Simulation summary

crystal, symmetry, system, functional, remark, result
Fe4Al3Ge, P4/mmm, -, optB86b-vdW, doubtful: it includes the strain energy of another functional's geometry, ΔEf -0.3 eV/atom
tetragonal ordered Ge0.5Sn0.5PbC, I-4m2, -, DFT-r2SCAN, -, computed E_gap 0.0 eV
Sc3In3WO12, R3, -, LAK, -, computed direct band gap 3.631 eV
Ge13SiC2, Cm, -2% uniaxial strain along [001], DFT-PBEsol, -, total energy per atom referenced to zero strain 3.452 meV/atom; uniaxial normal stress (compression negative) -2.873 GPa
fluorite-type AuIn2, -, -, r2SCAN+SOC, "doubtful: the k-mesh, or the interpolation on it, may be too coarse", DOS near EF (about ±0.2 eV) 0.327 states/eV per atom; avg. Fermi velocity vF 11.53 10⁵ m/s
CoPdN3, R3c, -, DFT-PBEsol, -, DOS near EF (about ±0.2 eV) 0.531 states/eV per atom
SbGa3P2As2, R3m, -, DFT-PBEsol, -, V/N 23 A^3/atom
tetragonal Ba2Ge2NiO7, P-421m, -, DFT-r2SCAN, -, density 5.016 g cm⁻³; average distance from each atom to its closest neighbor 1.921 angstrom; lattice parameter along the a axis 8.429 angstrom; unit cell dimension c 5.505 angstrom; avg. NN distance at the Ni site (4 neighbors) 1.945 angstrom
cubic UV2, Fd-3m, +3% uniaxial strain parallel to [001], DFT-r2SCAN, -, density 11.64 g cm⁻³; average distance from each atom to its closest neighbor 2.695 angstrom; minimum first-shell distance around U 2.996 angstrom; longest center-to-vertex distance in the U coordination polyhedron 3.159 angstrom; average transverse strain -0.910 %
orthorhombic Co2Fe3Pd3, Pmmm, -, SevenNet-0 (machine-learned potential), doubtful: it relaxed to a cell whose proportions differ from the given one's by over 8%, V/N 13 A^3/atom
orthorhombic ordered Sn0.25Ge0.625Si0.125, Pmm2, -, DFT-PBEsol, -, computed E_gap 0.0 eV
orthorhombic AgSbTe2 (silver antimony telluride), Cmmm, -, OFR2, -, DOS near EF (about ±0.2 eV) 0.407 states/eV per atom; avg. Fermi velocity vF 7.718 10⁵ m/s